{"formula": "ordered TlCl0.5Br0.5", "sg": "Amm2, No. 38", "xc": "DFT (PBE)", "computed band gap [eV]": 2.23}